Simulation summary

Q: What does r2SCAN+rVV10 with HSE06 band edges give for a TiN(001) coating on SiC(101̄0) (4H type)?
A: The ΦBn is 1.63 eV.

Task: estimate the r2SCAN+rVV10 result for rhombohedral Al₂O₃(011̄2) with a monoclinic HfS₃(001) overlayer.
Answer: work of separation 0.40 J/m^2, minimum atom–atom distance between film and substrate 2.91 Å and interface dipole Δ -0.49 eV

Q: What does r2SCAN with HSE06 band edges give for largely disordered AlNi on amorphous HfO2 with 4.5 O/nm² between them (remark: a learned potential made the glass; doubtful)?
A: The ΦBp is 3.997 eV.

Q: What does r2SCAN+rVV10 give for cubic Si(110) with a cubic AlP(110) overlayer?
A: The work of separation is 2.75 J/m^2, the d_min across the interface is 2.29 Å and the interface dipole Δ is -0.42 eV.

Task: estimate the r2SCAN+rVV10 with HSE06 band edges result for orthorhombic YScO₃(100) with a cubic LaMg₃(100) overlayer (remark: this method failed a lab check: a barrier's change between two metals on one substrate).
Answer: ΦBn 1.63 eV and ΦBp 4.67 eV

Q: What does r2SCAN with HSE06 band edges give for Li on AlP(001) (remark: this method failed a lab check: a barrier's change between two contacts on one III–V crystal; this method failed a lab check: a barrier's change between two nitrides or other such compounds on Si or Ge)?
A: The ΦBn is 0.00 eV and the ΦBp is 2.25 eV.

Task: estimate the r2SCAN result for crystalline V₃TiN₄ on top of a-HfO₂, with 7 O/nm² at the interface (remark: a learned potential made the glass; this method failed its lab check).
Answer: EWF 4.312 eV

Task: estimate the r2SCAN+rVV10 result for monolayer MoTe2 on VTe2.
Answer: unrelaxed W_sep 0.330 J/m^2, vertical distance between the monolayer and the surface 3.598 Å, WF of the contact 4.825 eV and vacuum-level shift ΔE_vac upon sheet adsorption -0.137 eV

Q: What does r2SCAN with HSE06 band edges give for Mg₃La on AlGaN₂(0001) (remark: this method failed its lab check)?
A: The ΦBn is 0.92 eV and the ΦBp is 3.26 eV.

Task: estimate the r2SCAN with HSE06 band edges result for Ir on top of a-Al₂O₃ (remark: a learned potential made the glass; doubtful).
Answer: ΦBp 3.506 eV

Q: What does r2SCAN+rVV10 give for monoclinic TaON(111) with a cubic ThTe(100) overlayer (remark: this method failed a lab check: work of separation)?
A: The work of separation is 3.25 J/m^2.

Q: What does a dielectric-dependent hybrid+SOC give for the La₀.₅Bi₀.₅AlO₃/K₀.₅Ag₀.₅Ta₀.₂₅Nb₀.₇₅O₃ heterojunction grown on LaAl₀.₇₅Lu₀.₂₅O₃(001) (remark: this method failed a lab check: barrier for electrons)?
A: The conduction band offset (K₀.₅Ag₀.₅Ta₀.₂₅Nb₀.₇₅O₃ relative to La₀.₅Bi₀.₅AlO₃) is -1.618 eV.

Task: estimate the r2SCAN result for Mo5Si3 on c-BN(001).
Answer: energy per unit interface area 4.16 J/m^2

Task: estimate the r2SCAN+rVV10 with HSE06 band edges result for monoclinic BiO₂(111̄) deposited on orthorhombic ScAlN₂(100) [wurtzite (11-20)].
Answer: valence band offset (BiO₂ relative to ScAlN₂) -0.95 eV and conduction band offset (BiO₂ relative to ScAlN₂) -2.85 eV

Q: What does r2SCAN+rVV10 give for P63/mmc Zn(0001) on Pn-3m Ag2O(110) (remark: this method failed a lab check: work of separation)?
A: The work of separation is 1.66 J/m^2.

Q: What does r2SCAN give for TiN(111)/GaN(101̄0) interface with interstitial H (0.76×10¹⁴ per cm²) (remark: an idealized interface; this method failed its lab check on Si and Ge)?
A: The change in the conduction-band Schottky barrier with dopant segregation (doped − undoped) is -0.02 eV.

Task: estimate the r2SCAN with HSE06 band edges result for RhAs on GaAs(100) (remark: this method failed its lab check).
Answer: ΦBn 0.78 eV and ΦBp 0.45 eV

Q: What does HSE06 give for Co_Ti substitutional defect at the Si₀.₅Ge₀.₅(001)/C49-TiSi₂(010) interface (1.62×10¹⁴ per cm²) (remark: another sort of site lies lower; an idealized interface; the same calculation in r2SCAN failed its lab check)?
A: The electron injection barrier at the contact is 0.50 eV and the Schottky barrier height for holes is 0.43 eV.

Q: What does r2SCAN+rVV10 with HSE06 band edges give for cubic CdS(100) deposited on monoclinic Ga₂O₃(100)?
A: The valence band offset (CdS relative to Ga₂O₃) is 1.91 eV and the conduction band offset (CdS relative to Ga₂O₃) is -0.14 eV.

Task: estimate the r2SCAN+rVV10 with HSE06 band edges result for a CoAl(110) coating on Al₂O₃(0001) (corundum type).
Answer: ΦBn 5.03 eV

Q: What does r2SCAN give for largely disordered Tl on top of a-ZrO₂, with 7 O/nm² at the interface (remark: a learned potential made the glass; this method failed its lab check)?
A: The EWF is 5.066 eV.

Task: estimate the r2SCAN+rVV10 result for Fm-3m SrF2(111) on Fm-3m TiN(100) (remark: an idealized interface; this method failed its lab check).
Answer: relaxed-ion inverse interface capacitance -0.5 m²/F and ΔEOT in the static (relaxed-ion) limit -0.2 Å

Q: What does r2SCAN give for Au3Zn on GaP(001)?
A: The energy per unit interface area is 0.62 J/m^2.

Task: estimate the r2SCAN with HSE06 band edges result for TiAl₂ on Ge(100) (remark: this method failed its lab check).
Answer: ΦBn 0.31 eV and ΦBp 0.34 eV

Q: What does r2SCAN+rVV10 with HSE06 band edges give for cubic ZnS(100) with a tetragonal Cr₅B₃(001) overlayer (remark: this method failed a lab check: a barrier's change between two metals on one substrate)?
A: The ΦBn is 1.56 eV and the ΦBp is 1.84 eV.

Task: estimate the r2SCAN result for Er₅Si₃ on Si(111), with segregated Ge.
Answer: energy per unit interface area 0.37 J/m^2

Task: estimate the r2SCAN+rVV10 result for WSe2 on ZrSeS.
Answer: areal binding energy 15.50 meV/Å^2, vertical distance between the layers 3.407 Å and interface dipole Δ -0.088 eV

Q: What does r2SCAN give for largely disordered AuCr on top of a-HfO₂, with 2 O/nm² at the interface (remark: a learned potential made the glass)?
A: The metal work function after separation from the dielectric is 4.719 eV and the rigid work of separation is 2.474 J/m^2.

Task: estimate the r2SCAN+rVV10 result for Pb(001) on TaN(001) (rock salt structure).
Answer: interface distance d_int 2.68 Å

Task: estimate the r2SCAN+rVV10 result for cubic LaPt₂(100) with a tetragonal YSi₂(001) overlayer.
Answer: work of separation 3.35 J/m^2, minimum atom–atom distance between film and substrate 2.37 Å and V_CPD 0.54 eV

Task: estimate the r2SCAN+rVV10 result for cubic ScN(100) with a trigonal Mg₃Sb₂(0001) overlayer.
Answer: work of separation 0.95 J/m^2, minimum atom–atom distance between film and substrate 2.12 Å and interface dipole Δ -0.01 eV

Q: What does r2SCAN+rVV10 with HSE06 band edges give for hexagonal MoS₂(0001) deposited on trigonal Ge₂As₂Te₅(0001)?
A: The valence band offset (MoS₂ relative to Ge₂As₂Te₅) is -0.72 eV and the conduction band offset (MoS₂ relative to Ge₂As₂Te₅) is 0.28 eV.